reconstructed clean β-Ga2O3(010) surface after adsorption of 10.2 H/nm², 1.37 nm² cell | r²SCAN+rVV10 (remark: a rebuilt layer, which a real surface needn't reach; from a provisional projection) | avg. ICOHP (Ga–O back bonds, intact), before modification, surface Ga binding 1 added H: -4.67 eV | bond-averaged ICOHP for intact back bonds from surface Ga with 1 added H to neighboring O, after modification: -4.68 eV
structurally rearranged OH-functionalized amorphous Al2O3 that has adsorbed 5.4 HCl molecules per square nanometer, 1.11 nm² cell | r²SCAN+rVV10 (remark: a rebuilt layer, which a real surface needn't reach; from a provisional projection; one patch of a glass that a learned potential made) | avg. ICOHP (Al–O back bonds, intact), before modification, surface Al binding 1 added Cl: -6.04 eV | bond-averaged ICOHP for intact back bonds from surface Al with 1 added Cl to neighboring O, after modification: -5.70 eV
HF/a-HfO2 at 6.7 HF adsorbed per nm², with 6.7 OH per nm² before adsorption, 1.20 nm² cell | r²SCAN+rVV10 (remark: a rebuilt layer, which a real surface needn't reach; from a provisional projection; one patch of a glass that a learned potential made) | avg. ICOHP (Hf–O back bonds, intact), before modification, surface Hf binding 1 added F: -4.57 eV | bond-averaged ICOHP for intact back bonds from surface Hf with 1 added F to neighboring O, after modification: -4.49 eV
initially bare rutile TiO2(110), after adsorbing 2.6 HF per nm², 1.15 nm² cell | r²SCAN+rVV10 (remark: a rebuilt layer, which a real surface needn't reach; from a provisional projection; sensitive to the slab's thickness) | avg. ICOHP (Ti–O back bonds, intact), before modification, surface Ti binding 1 added F: -4.24 eV | bond-averaged ICOHP for intact back bonds from surface Ti with 1 added F to neighboring O, after modification: -4.12 eV